Simulation summary

CaSrTi2O6 [Amm2] / DFT-PBE / m_h* (harmonic average over directions) 1.252 m₀
CdZnW2O8 [P2, no. 3], sheared by +1.5% between the [001] and [010] axes / DFT-PBE (remark: doubtful) / m_h* (harmonic average over directions) 1.882 m₀
Hf2TiS6 [C2/m, no. 12], under biaxial strain of +1% in the (001) plane / LAK / m_h* (harmonic average over directions) 0.742 m₀
Pb2SnTiO6 [P4mm, no. 99] / DFT-r2SCAN / m_h* (harmonic average over directions) 0.657 m₀
SnGe2N4 [Imma, no. 74], under biaxial strain of -2% in the (001) plane / DFT (LDA) (remark: doubtful) / m_h* (harmonic average over directions) 1.116 m₀
YScAl2N4 [P4/mmm, no. 123] / DFT-r2SCAN / m_h* (harmonic average over directions) 0.334 m₀
Sn2PtS5Se [Cm, no. 8] / DFT (LDA) / m_h* (harmonic average over directions) 0.414 m₀
In3AlP4 [P-43m, no. 215], under biaxial strain of -1.2% in the (001) plane / DFT-r2SCAN / m_h* (harmonic average over directions) 0.265 m₀ / strain energy E_s 2.313 meV/atom / average in-plane normal stress (+ tensile, − compressive) -1.284 GPa
tetragonal lead titanate / DFT-PBE / m_h* (harmonic average over directions) 0.598 m₀
Zr3Ge3N8 [R3, no. 146], under biaxial strain of -2% in the (0001) plane / DFT-r2SCAN (remark: doubtful) / m_h* (harmonic average over directions) 2.526 m₀
La2YAl3O9 [P-3m1, no. 164] / WC / m_h* (harmonic average over directions) 0.828 m₀
Li2TaNbO6 [R3, no. 146], under biaxial strain of +1.6% in the (0001) plane / DFT (LDA) / m_h* (harmonic average over directions) 2.184 m₀
AlB3N3P [Pmm2], at 4.5 GPa / DFT (LDA) (remark: doubtful) / m_h* (harmonic average over directions) 0.462 m₀
ilmenite-type magnesium metastannate / DFT-PBE / m_h* (harmonic average over directions) 1.943 m₀
BaCa2S3 [P-3m1, no. 164] / DFT-PBEsol / m_h* (harmonic average over directions) 0.470 m₀ / Voigt–Reuss–Hill shear modulus 34.20 GPa / E_Hill 85.03 GPa / elastic tensor component C11 94.92 GPa / elastic tensor component C12 30.28 GPa
Lu2ZrN2S2 [P-6m2, no. 187], in the Y2ZrN2S2 lattice / DFT-PBE / m_h* (harmonic average over directions) 0.259 m₀
GaAlPAs [P3m1, no. 156] / DFT-PBEsol / m_h* (harmonic average over directions) 0.206 m₀
In2ClI [P4/mmm, no. 123] / DFT-PBE / m_h* (harmonic average over directions) 0.253 m₀ / Voigt–Reuss–Hill shear modulus 5.90 GPa / E_Hill 15.72 GPa / elastic tensor component C11 23.99 GPa / elastic tensor component C12 16.42 GPa
Sb2SeTe2, 2D slab, +1.5% in-plane biaxial strain / DFT (LDA) / m_h* (harmonic average over directions) 0.460 m₀ / strain energy E_s 3.611 meV/atom / average in-plane stress (tensile positive) 1.256 N/m
Pb2SSe [Fd-3m, no. 227] / DFT (LDA) / m_h* (harmonic average over directions) 0.124 m₀
YGa2N3 [P-3m1, no. 164], in the YSc2N3 lattice / DFT (LDA) / m_h* (harmonic average over directions) 0.638 m₀
In2GaAlS6 [R3, no. 146] / DFT-PBE / m_h* (harmonic average over directions) 0.658 m₀
Sn2GeSiO8 [Pmmm] / mBJ / m_h* (harmonic average over directions) 2.119 m₀
Mg2PCl [R3m, no. 160] / DFT-PBEsol (remark: doubtful: the gap is so narrow that the bands may be inverted) / m_h* (harmonic average over directions) 0.308 m₀